First-principles data

## gas-phase ligand exchange MoH2Cp2 + Al(CH3)3 → MoH2(CH3)Cp + Al(CH3)2Cp
r2SCAN-D4 on a saddle from the learned potential OrbMol-v2 results
remark: not checked against measurements; DFT didn't confirm this saddle
transition-state electronic energy relative to the separated reactants (singlet path, step 1 of 2): 197.1 kJ/mol

## wurtzite GaN (P63mc), vacancy of Ga, charge -2, spin 1/2, about Cs symmetry, nucleus: Ga with 4 N at 1.94 to 1.96 Å, 4.74 Å from the atom with the most spin, mean of 2 alike
HSE06 results
remark: the isotropic part lacks core polarization
principal ⁶⁹Ga hyperfine value (smallest in size): 2.36 MHz
principal ⁶⁹Ga hyperfine value (middle in size): 2.46 MHz
principal ⁶⁹Ga hyperfine value (largest in size): 8.06 MHz

## breaking of the silicon–silicon bond in SiH3-SiH3 (a molecular model of silicon) by the OH⁻ ion in water, with 3 extra explicit water molecules and 1 M etchant, via an associative route
PBE0-D3(BJ)/SMD//B3LYP-D4 results
remark: this method missed its lab check; the change with temperature is unreliable
log10 of the Eyring rate per bond in s⁻¹ (80 °C, 1 mol/L of etchant): 3.5

## the gas-phase dissociative electron attachment e⁻ + SiCl(NMe2)3 → Si(NMe2)3⁻ + Cl
B2GP-PLYP-D3(BJ)//ωB97X-D3(BJ) results
remark: not checked against measurements
thermochemical threshold energy at 0 K: 4.13 eV

## RhB (P63/mmc)
RPBE + Boltzmann transport results
remark: the same calculation in r2SCAN missed its lab check
phonon-limited resistivity at 373 K (along a): 12.7 μΩ cm
phonon-limited resistivity at 373 K (along c): 8.41 μΩ cm
phonon-limited resistivity at 373 K (averaged over directions): 10.9 μΩ cm

## amorphous TiO2 with 4.1 OH per nm², carrying the product of O-H* + Ru(EtCp)2 → O-Ru(EtCp)* + EtCpH, reaction Ru(EtCp)* + H2 → RuH* + EtCpH, 1.46 nm² cell
r2SCAN+rVV10 results
remark: not checked against measurements; a lower path may exist; one patch of a glass that a learned potential made; the saddle may be that of another motion
transition-state energy (relative to the separated reactants): 3.65 eV

## gaseous C3H8, name: propane
CCSD(T)//ωB97X-D3(BJ) results
vertical ionization energy: 12.12 eV
adiabatic ionization energy: 10.84 eV

## α-cristobalite SiO2(101) with single silanols (one OH per surface Si) at 4.9 per nm², reaction O-SiMe3* + H2O2 → O-SiMe2(OMe)* + H2O (oxidant's insertion; following O-H* + SiMe3(NMe2) → O-SiMe3* + HNMe2; the grafted Si is bonded to one O of the surface), slab model with a 1.63 nm² lateral cell
r2SCAN+rVV10 results
remark: not checked against measurements
activation barrier (from the adsorbed state): 1.28 eV
transition-state energy (relative to the separated reactants): 0.53 eV
reverse barrier (from the adsorbed products): 4.85 eV